optB86b-vdW run on orthorhombic AlYC (space group Cmcm) finished: ΔE_f = -0.51 eV atom⁻¹
G0W0 from r2SCAN run on triclinic C20H4B2F10 (space group P-1) finished: calculated minimum direct gap minus fundamental gap from G0W0, excluding exciton binding = 0.00 eV
r2SCAN+rVV10 run on rhombohedral InSc3S6 (space group R3) finished: calculated energy band gap = 1.77 eV
DFT (r2SCAN) run on tetragonal ordered Ba0.5Ca0.5Te2 (space group P4/nbm) finished: ΔE_f = -1.32 eV atom⁻¹
DFT (r2SCAN) run on hexagonal Sr3SbBO3 (space group P63/mmc), (10-12) surface finished: surface energy per unit area = 0.87 J m⁻²
DFT (r2SCAN) run on wurtzite CuI (space group P63mc) finished: relative total energy ΔE of the NaCl-type polymorph = 225 meV atom⁻¹
DFT (r2SCAN) run on Sc2OSe2 (space group C2/m) finished: net magnetic moment μ = 0.00 μ_B/atom
DFT (r2SCAN) run on tetragonal Nb4Ra4O11 (space group P4/mmm) finished: bulk modulus B_0 = 156 GPa
r2SCAN+rVV10 run on orthorhombic GaCdSbS (space group Pmn21), (1 0 0) surface finished: surface energy per unit area = 0.58 J m⁻²
DFT (r2SCAN) run on trigonal Cu2SrSe2 (space group P-3m1) finished: net magnetic moment μ = 0.00 μ_B/atom
hybrid DFT (HSE06) run on triclinic CaH4P2O8 (space group P-1) finished: calculated energy band gap = 7.72 eV
DFT (r2SCAN) run on cubic TlLiRb2F6 (space group Fm-3m) finished: volumetric mass density = 5.38 g cm⁻³, energy relative to competing phases = -1 meV atom⁻¹, cohesive energy E_c = 3.74 eV atom⁻¹
DFT (r2SCAN) run on tetragonal AlNi6Ge (space group P4/mmm) finished: ΔE_f = -0.34 eV atom⁻¹
DFT (r2SCAN) run on tetragonal In6Ni4Ca (space group I-42m), (1 1 2) surface, spin-unpolarized finished: surface energy per unit area = 1.13 J m⁻²
DFT (r2SCAN) run on cubic Cr3V (space group Fm-3m) finished: volumetric mass density = 6.70 g cm⁻³, energy relative to competing phases = 37 meV atom⁻¹, cohesive energy E_c = 3.75 eV atom⁻¹, electronic density of states at the Fermi level N(E_F) = 0.61 per eV per atom
hybrid DFT (HSE06) run on orthorhombic TaNaRb2Se4 (space group Fddd) finished: calculated lowest direct bandgap = 2.85 eV, calculated band gap including spin-orbit coupling = 2.81 eV